compound & space group & system & theory & remark & result & experiment \\
\hline
trigonal Pb3S2Se & #164 & - & r2SCAN & doubtful & direction-averaged hole mass m_h (harmonic mean) 0.130 m_e & - \\
HfNbNO3 & P21 & -1.5% biaxial strain in the (001) plane & r2SCAN & doubtful & electron effective mass m* 2.24 m_e & - \\
rhombohedral WTi3C4 & #166 & - & PBEsol & - & a-axis lattice constant 3.040 Å; c 29.93 Å; theoretical density 7.812 g/cm^3; nearest-neighbor distance averaged over all atoms 2.148 Å; shortest C–X distance (X in the first shell) 2.140 Å; longest C bond length in the first coordination shell 2.163 Å & - \\
HfZrTiSe6 & - & sheet, +1.2% biaxial strain in its plane & PBE & - & total energy per atom referenced to zero strain 2.127 meV per atom; mean in-plane stress (σ_xx + σ_yy)/2 (negative in compression) 0.885 N/m & - \\
monoclinic Ir2PtNiSi4 & #6 & - & PBE & - & electronic density of states near the Fermi level (within about 0.2 eV) 0.204 states/eV per atom & - \\
wurtzite CdS & #186 & -2.4% biaxial strain in the (0001) plane, other dimensions held & LDA & - & computed minimum direct energy gap 0.980 eV & unstrained CdS (wurtzite, P63mc): band gap = 2.45 eV \\
ZnSiSb2 & P3m1 & - & SevenNet-0 (machine-learned potential) & - & stiffness matrix element C44 8.07 GPa & - \\
monoclinic Sn3Si2GeO12 & #3 & at 2.5 GPa & PBE & - & electron effective mass m* 0.40 m_e & - \\
orthorhombic CoPt3Cu3 & #44 & - & PBEsol & - & formation energy from the elements 0.05 eV/atom & - \\
monoclinic Ge6Sn2Se7Te & #6 & -1.5% biaxial strain in the (001) plane & r2SCAN & - & a-axis lattice constant 9.808 Å; b 3.968 Å; c 11.18 Å; theoretical density 5.545 g/cm^3; nearest-neighbor distance averaged over all atoms 2.634 Å; shortest Se–X distance (X in the first shell) 2.544 Å & - \\
EuSi6 & Cmcm & - & LDA & - & formation energy from the elements -0.19 eV/atom & - \\
orthorhombic FePI & #31 & - & revPBE & without LO-TO splitting & ω_max(Γ) 387 1/cm & - \\
hexagonal ordered W0.5Mo0.5Te2 & #187 & +1.5% biaxial strain in the (0001) plane & LDA & - & computed E_g 0.61 eV & - \\
rhombohedral ZrW3C4 & #166 & - & r2SCAN & - & electronic density of states near the Fermi level (within about 0.2 eV) 0.401 states/eV per atom; isotropic shear modulus μ (Hill approximation) 186.8 GPa; VRH-averaged elastic modulus E 473.6 GPa; stiffness matrix element C11 569.5 GPa; stiffness matrix element C12 200.3 GPa; stiffness matrix element C13 246.7 GPa & - \\
monoclinic Nb3AsP2 & #5 & - & PBEsol & - & lowest zone-centre optic mode frequency (negative when imaginary) 132.5 1/cm & - \\
SrCaTi2O6 & Cmmm & +1% biaxial strain in the (001) plane & r2SCAN & - & atomic volume 11.8 Å³ per atom & - \\
trigonal ordered Ge0.2Si0.8C & #156 & on the lattice of SnSi4C5 & PBE & - & computed E_g 1.55 eV & - \\
monoclinic Ga2Al2SiO8 & #12 & +1.6% biaxial strain in the (001) plane, other dimensions held & PBE & doubtful & direction-averaged hole mass m_h (harmonic mean) 3.663 m_e & - \\
tetragonal BaCdBiF & #129 & - & r2SCAN & doubtful: the cell is unstable against strain in DFT & isotropic shear modulus μ (Hill approximation) 17.84 GPa; VRH-averaged elastic modulus E 46.57 GPa; stiffness matrix element C11 87.50 GPa; stiffness matrix element C12 18.37 GPa; stiffness matrix element C13 28.86 GPa; stiffness matrix element C33 44.44 GPa & - \\
Sn9Pb3O16 & C222 & - & PBEsol & doubtful: the gap is so narrow that the bands may be inverted & direction-averaged hole mass m_h (harmonic mean) 0.860 m_e & - \\
Al3FeCo2Ni2 & I4mm & +0.8% uniaxial strain along [100] & EAM (force field) & - & total energy per atom referenced to zero strain 0.352 meV per atom; applied uniaxial stress (σ > 0 for tension) 1.087 GPa & - \\
Zn3InScO6 & R3m & - & SevenNet-0 (machine-learned potential) & - & stiffness matrix element C44 39.18 GPa; Poisson's ratio from the Hill-averaged bulk and shear moduli 0.355; polycrystalline P-wave velocity 6.103 km/s; isotropic aggregate V_S 2.890 km/s; Debye temperature from elastic constants 412.8 K & - \\
Ba2SrSn3O9 & P4/mmm & - & PBEsol & - & electron effective mass m* 0.17 m_e & - \\
hexagonal LuZn3PAs2 & #187 & -0.5% uniaxial strain along [0001] & rev-vdW-DF2 & - & computed minimum direct energy gap 0.529 eV & - \\